{"compound": "amorphous SiO2 with 4.1 OH per nm²", "system": "reaction O-[C5H10F3Si]* + MoO2Cl2 → O-MoOCl2(O[C5H10F3Si])* at a full inhibitor layer of (dimethylamino)dimethyl(3,3,3-trifluoropropyl)silane (bound by SiMe2(C2H4CF3)(NMe2) + H* → SiC5H10F3* + C2H7N; 2.1 per nm²), less one molecule per cell,, 1.45 nm² cell, gas at 10 Pa", "method": "transition-state theory on HSE06-D3(BJ)//r²SCAN+rVV10", "remark": "not checked against measurements; one patch of a glass that a learned potential made; the slab has a lower form; with estimated vibrations", "log10 of the rate constant of the reaction from the adsorbed state in s⁻¹ (400 °C)": -0.1}
{"compound": "a-HfO2 (6.7 OH/nm²)", "system": "reaction [C4H9S]* + GaMe3 → Me* + [C4H9S]GaMe2 (GaMe3 = trimethylgallium) at a full inhibitor layer of butanethiol (bound by BuSH + OH* → C4H9S* + H2O; 3.3 per nm²), lateral cell area 1.19 nm², under 10 Pa of gas", "method": "transition-state theory on rev-vdW-DF2//r²SCAN+rVV10", "remark": "not checked against measurements; from a constrained structure, not a true saddle; one patch of a glass that a learned potential made; the products lie above the transition state; with estimated vibrations", "log10 of the rate constant of the reaction from the adsorbed state in s⁻¹ (250 °C)": 1.2}
{"compound": "bare TiN(100) surface", "system": "reaction [C2H5O]* + Ru(chd)(CO)3 → [C2H5O]Ru(chd)(CO)2* + CO (Ru(chd)(CO)3 = tricarbonyl(1,3-cyclohexadiene)ruthenium) at a full inhibitor layer of ethanol (bound by EtOH → C2H5O* + ½ H2; 6.7 per nm²), less one molecule per cell,, lateral cell area 1.78 nm², under 10 Pa of gas", "method": "transition-state theory on rev-vdW-DF2//r²SCAN+rVV10", "remark": "not checked against measurements; from a constrained structure, not a true saddle; with estimated vibrations", "log10 of the rate constant of the reaction from the adsorbed state in s⁻¹ (250 °C)": -25.3}
{"compound": "clean copper (111) surface", "system": "reaction HfCl4 → HfCl3* + Cl* at a full inhibitor layer of 1-hexene (bound by BuCHCH2 → C6H11* + ½ H2; 2.7 per nm²), lateral cell area 1.48 nm², under 10 Pa of gas", "method": "transition-state theory on rev-vdW-DF2//r²SCAN+rVV10", "remark": "not checked against measurements; the inhibitors move aside, over an unknown barrier; the top may be a constrained point on the way into the layer; with estimated vibrations", "log10 of the rate constant of the reaction from the adsorbed state in s⁻¹ (250 °C)": 11.5, "log10 of the reverse rate constant in s⁻¹ (250 °C)": 10.0, "log10 of the forward rate per site in s⁻¹, ignoring the reverse reaction (250 °C)": 3.0}
{"compound": "Si(100)-(2×1), with one OH and one H on each dimer, and every OH on the same side of the row", "system": "reaction O-[C3H9Si]* + MoCl5 → O-MoCl4* + [C3H9Si]Cl at a full inhibitor layer of (dimethylamino)trimethylsilane (bound by SiMe3(NMe2) + H* → SiC3H9* + C2H7N; 3.4 per nm²), less one molecule per cell,, 1.18 nm² cell, gas at 10 Pa", "method": "transition-state theory on rev-vdW-DF2//r²SCAN+rVV10", "remark": "not checked against measurements; an electron may have moved between the precursor and the surface; an unconfirmed saddle; its electronic state is in doubt; with estimated vibrations", "log10 of the rate constant of the reaction from the adsorbed state in s⁻¹ (400 °C)": -3.6}
{"compound": "hydroxylated monoclinic ZrO2(-111), with 4.5 bridging OH per nm², carrying the product of O-H* + MoO2Br2 → O-MoO2Br* + HBr", "system": "reaction MoO2Br* + H2 → MoHOBr(OH)*, 1.33 nm² cell, gas at 10 Pa", "method": "transition-state theory on ωB97M-V//r²SCAN+rVV10", "remark": "not checked against measurements; with estimated vibrations", "log10 of the rate constant of the reaction from the adsorbed state in s⁻¹ (250 °C)": -6.4}
{"compound": "clean ruthenium (0001) surface", "system": "reaction Ru(tmm)(CO)3 → Ru(tmm)(CO)2* + CO* (Ru(tmm)(CO)3 = tricarbonyl(trimethylenemethane)ruthenium) at a full inhibitor layer of butyltrihydroxysilane (bound by Si(nBu)(OH)3 → SiC4H11O3* + ½ H2; 5.1 per nm²), lateral cell area 1.57 nm², under 10 Pa of gas", "method": "transition-state theory on rev-vdW-DF2//r²SCAN+rVV10", "remark": "not checked against measurements; a structure isn't fully relaxed; from a constrained structure, not a true saddle; the inhibitors move aside, over an unknown barrier; with estimated vibrations", "log10 of the rate constant of the reaction from the adsorbed state in s⁻¹ (250 °C)": -43.9}
{"compound": "amorphous Al2O3 with 7.2 OH per nm²", "system": "reaction MoCl5 → MoCl4* + Cl* at a full inhibitor layer of FC6H4NH2 (bound by FC6H4NH2 + OH* → C6H5NF* + H2O; 3.6 per nm²), 1.11 nm² cell, gas at 10 Pa", "method": "transition-state theory on rev-vdW-DF2//r²SCAN+rVV10", "remark": "not checked against measurements; an unconfirmed saddle; one patch of a glass that a learned potential made; the adsorbed precursor is ionized, so this holds only at about one per cell; the slab has a lower form; with estimated vibrations", "log10 of the rate constant of the reaction from the adsorbed state in s⁻¹ (400 °C)": 0.6}